Simulation summary

formula; symmetry; system; functional; energy of cleavage [J/m^2]
1T-PdSe₂; -; nanosheet, layer count 1; rVV10; 0.67
Cu₂SnCl₆; #146; nanosheet, 2 monolayers; SevenNet-l3i5+D3(BJ) (machine-learned potential); 0.24